Simulation summary

formula, space group, case, theory, remark, result, lab value
MgCoO2, R-3m, at 4 GPa, GGA-PBEsol, -, total DOS at the Fermi energy 0.648 states/eV per atom; average v_F 1.493 10⁵ m/s; spin polarization near the Fermi level -100 %; max. atomic spin moment m_s 2.496 μB, -
Nb2Ti2CN3, No. 47, -, GGA-PBEsol, -, N(E) within ~0.2 eV of E_F 0.399 states/eV per atom, -
HfZrS4, P2/m, -, GGA-PBEsol, -, calculated band-gap energy 0.63 eV, -
body-centered cubic vanadium, -, -, GGA-PBEsol, -, N(E) within ~0.2 eV of E_F 1.716 states/eV per atom; average v_F 4.082 10⁵ m/s; elastic stiffness constant C11 295.1 GPa; elastic stiffness constant C12 151.3 GPa; melting temperature T_m 2214 K, "C11 230.98 GPa (single crystal, 300 K, adiabatic), C12 119 GPa (single crystal, 300 K), melting point 1890 °C, or 2163 K (bcc)"
La2CdSe4, I-42d, -, GGA-PBE, -, heat of formation -1.54 eV atom⁻¹, -
CuBiSrS3, No. 63, -, revPBE, doubtful, average electron effective mass 0.37 m_0, -
hafnium(IV) nitride (Hf3N4), No. 220, -, PBE0@PBE, -, calculated smallest direct gap 3.760 eV, "Hf3N4 (cubic (c-Hf3N4), I-43d): band gap 1.8 eV"
PbSiC2, No. 122, -, GW (G0W0 from PBE), -, calculated smallest direct gap 1.650 eV, -
RuCo3NiSi10, Cm, -, PET-OMat-S (machine-learned potential), -, atomic volume 13.4 Å³/atom, -
Al5Nb, No. 167, -, r2SCAN+rVV10, -, N(E) within ~0.4 eV of E_F 0.270 states/eV per atom, -
AgK5Se3, No. 189, biaxially strained by +1.5% in the (0001) plane, GGA-PBEsol, -, strain energy 2.353 meV atom⁻¹; ⟨σ_∥⟩ (tension positive) 0.706 GPa, -
Tl2BC2, No. 139, -, GGA-PBEsol, -, N(E) within ~0.2 eV of E_F 0.280 states/eV per atom, -
Al2Mn3Nb3, No. 160, -, GGA-PBE, -, mass per unit volume 6.984 g cm⁻³; ⟨d_NN⟩ 2.615 Å; unit-cell edge length a 4.356 Å; c-axis lattice parameter 21.59 Å; average distance from the Nb site to its 8 nearest neighbors 2.692 Å, -
ordered W0.5Mo0.5N, No. 146, biaxially strained by +1.2% in the (11-20) plane, GGA-PBEsol, -, N(E) within ~0.4 eV of E_F 0.466 states/eV per atom; strain energy 6.818 meV atom⁻¹; ⟨σ_∥⟩ (tension positive) 9.082 GPa, -
Hg4PbSe5, No. 44, -, MACE-MPA-0 (machine-learned potential), -, lowest zone-centre optic mode frequency (negative when imaginary) 13.45 1/cm, -
Ni5PtCo3Fe3, No. 6, -1.2% [001] uniaxial strain, GGA-PBEsol, -, "N(E) within ~0.4 eV of E_F 0.831 states/eV per atom; spin polarization near the Fermi level -42.72 %; max. atomic spin moment m_s 2.746 μB; strain energy 1.100 meV atom⁻¹; σ (uniaxial, tension positive) -2.548 GPa", -